First-principles data

formula; system; functional; remark; result
amorphous InGaZnO4 of low density (4.75 g/cm³); "In atom (neighbours O at 2.09, 2.11, 2.14, 2.14 and 2.29 Å; nearest metal Ga at 3.08 Å; 3.02 Å from the defect) at an O vacancy (charge +1; the missing O was bonded to 1 Ga and 2 Zn; nearest metals Ga at 1.8 Å, Zn at 2.6 Å, Zn at 2.8 Å, In at 3.0 Å and Ga at 3.7 Å)"; LAK on r2SCAN geometries; "a learned potential made the glass; this form is never the stable one in HSE06"; "integrated s spin density within the atom's PAW sphere -0.001 electrons; on-site p spin magnetisation within the PAW radius -0.003 electrons; on-site d spin population (PAW sphere) 0.001 electrons"
amorphous In-Ga-Zn oxide (In:Ga:Zn = 1:4:1); "Ga atom (neighbours O at 1.84, 1.86, 1.86 and 1.87 Å; nearest metal Ga at 3.06 Å; 4.41 Å from the defect) at an O vacancy (charge +1; the missing O was bonded to 1 In and 2 Ga; nearest metals In at 1.6 Å, Ga at 2.6 Å, Ga at 3.1 Å, Zn at 3.3 Å and Ga at 3.4 Å)"; LAK on r2SCAN geometries; "a learned potential made the glass; this form is never the stable one in HSE06"; "integrated s spin density within the atom's PAW sphere 0.002 electrons; on-site p spin magnetisation within the PAW radius 0.001 electrons; on-site d spin population (PAW sphere) 0.001 electrons"
non-crystalline Ga-Zn oxide of metal composition Ga:Zn = 2:1; "O atom (neighbours Zn at 1.87 Å (which has 5 O), Zn at 1.89 Å (4 O), Zn at 1.93 Å (4 O); 2.31 Å from the defect) at interstitial H (charge 0; as H on metal; nearest metals Zn at 1.8 Å, Zn at 1.9 Å, Zn at 2.8 Å, Zn at 3.1 Å and Ga at 3.3 Å)"; HSE06 on r2SCAN geometries; "a learned potential made the glass; this form is never the stable one in HSE06"; "integrated s spin density within the atom's PAW sphere 0.008 electrons; on-site p spin magnetisation within the PAW radius 0.187 electrons"
amorphous 2:1:2 indium-gallium-zinc oxide; "In atom (neighbours O at 2.14, 2.15, 2.17, 2.24 and 2.27 Å; nearest metal Zn at 3.13 Å; 4.27 Å from the defect) at interstitial H (charge 0; as H on metal; nearest metals Zn at 1.7 Å, Ga at 3.0 Å, Zn at 3.4 Å, In at 3.4 Å and In at 3.5 Å)"; r²SCAN; "a learned potential made the glass; the structure isn't a minimum in HSE06; this form is never the stable one in HSE06"; "integrated s spin density within the atom's PAW sphere -0.001 electrons; on-site p spin magnetisation within the PAW radius 0.000 electrons; on-site d spin population (PAW sphere) 0.001 electrons"